First-principles data

Sc4PdNi3(10-10) slab [No. 166], thickness t = 6.5 Å by GGA-PBEsol => WF 3.40 eV
cobalt metal(10-10) slab [No. 191], thickness t = 11.2 Å by GGA-PBEsol => mean distance to the closest neighbouring atom 2.318 Å, height difference between the highest and lowest nuclei in the film 9.679 Å, minimum distance between any two atoms 2.231 Å
Fr2Se [Fm-3m] by GGA-PBEsol => hole effective mass (harmonic mean over directions) 1.513 m0, Hill-averaged shear modulus GH 5.38 GPa, Hill-averaged Young's modulus 14.28 GPa, elastic constant C11 23.73 GPa, elastic constant C12 8.62 GPa
zirconium tungstate [No. 164] by rev-vdW-DF2 (remark: doubtful) => hole effective mass (harmonic mean over directions) 3.375 m0
CoPt8(110) slab [No. 139], thickness t = 5.8 Å by HSE (remark: doubtful: it includes the strain energy of another functional's geometry) => surface formation energy 1.98 J/m2
Sc2HfNiCu2Al3 [Cm], neutral Ni-on-Cu antisite, 27-atom cell by r²SCAN => near-Fermi-level density of states (DOS, window half-width ≈ 0.4 eV) 0.503 states/eV per atom
La4GaSb(100) slab [No. 15], thickness t = 4.1 Å by GGA-PBEsol => near-Fermi-level density of states (DOS, window half-width ≈ 0.2 eV) 1.664 states/eV per atom
Pt3PdCo2Si6 [No. 25] by r²SCAN => ΔEf -0.47 eV/atom